First-principles data

Compound	Symmetry	Method	Result
Ir$_4$PtBe$_7$	P4/mmm	r²SCAN+rVV10	spin polarisation of the current, negative for the minority spin 0.0 %; root-mean-square Fermi velocity 8.11 10⁵ m/s; lowest plasma frequency of any direction 3.05 eV; resistivity times mean free path 10.1 10⁻¹⁶ Ω m²; resistivity times mean free path, along the best axis 7.3 10⁻¹⁶ Ω m²; resistivity times mean free path, along the worst axis 43.8 10⁻¹⁶ Ω m²
ZrP$_2$	Pnma	r²SCAN+rVV10	spin polarisation of the current, negative for the minority spin 0.0 %; root-mean-square Fermi velocity 5.29 10⁵ m/s; lowest plasma frequency of any direction 1.62 eV; resistivity times mean free path 53.0 10⁻¹⁶ Ω m²; resistivity times mean free path, along the best axis 38.5 10⁻¹⁶ Ω m²; resistivity times mean free path, along the worst axis 93.7 10⁻¹⁶ Ω m²
KAu$_5$	P6/mmm	DFT-r2SCAN	spin polarisation of the current, negative for the minority spin 0.0 %; lowest plasma frequency of any direction 4.98 eV; highest plasma frequency of any direction 6.67 eV; resistivity times mean free path 17.4 10⁻¹⁶ Ω m²; resistivity times mean free path, along the best axis 12.7 10⁻¹⁶ Ω m²; resistivity times mean free path, along the worst axis 21.5 10⁻¹⁶ Ω m²
Ca2N	R-3m	r²SCAN+rVV10	spin polarisation of the current, negative for the minority spin 0.0 %; root-mean-square Fermi velocity 5.20 10⁵ m/s; lowest plasma frequency of any direction 0.90 eV; resistivity times mean free path 32.2 10⁻¹⁶ Ω m²; resistivity times mean free path, along the best axis 22.2 10⁻¹⁶ Ω m²; resistivity times mean free path, along the worst axis 310.6 10⁻¹⁶ Ω m²
Ba$_3$Sr$_2$Ge$_3$	I$\bar{4}$2m	DFT-r2SCAN	spin polarisation of the current, negative for the minority spin 0.0 %; lowest plasma frequency of any direction 0.55 eV; highest plasma frequency of any direction 2.12 eV; resistivity times mean free path 61.8 10⁻¹⁶ Ω m²; resistivity times mean free path, along the best axis 43.1 10⁻¹⁶ Ω m²; resistivity times mean free path, along the worst axis 464.8 10⁻¹⁶ Ω m²
CsPt2Ge2	I4/mmm	r²SCAN+rVV10	spin polarisation of the current, negative for the minority spin 0.0 %; root-mean-square Fermi velocity 5.60 10⁵ m/s; lowest plasma frequency of any direction 1.73 eV; resistivity times mean free path 24.6 10⁻¹⁶ Ω m²; resistivity times mean free path, along the best axis 18.1 10⁻¹⁶ Ω m²; resistivity times mean free path, along the worst axis 88.6 10⁻¹⁶ Ω m²
Cs$_2$Pd$_3$Bi$_3$	P$\bar{6}$m2	DFT-PBEsol	spin polarisation of the current, negative for the minority spin 0.0 %; ratio of the highest to the middle plasma frequency 3.6
ScCd7	Cmcm	DFT-r2SCAN	spin polarisation of the current, negative for the minority spin 0.0 %; lowest plasma frequency of any direction 4.11 eV; highest plasma frequency of any direction 4.37 eV; resistivity times mean free path 17.9 10⁻¹⁶ Ω m²; resistivity times mean free path, along the best axis 17.3 10⁻¹⁶ Ω m²; resistivity times mean free path, along the worst axis 18.2 10⁻¹⁶ Ω m²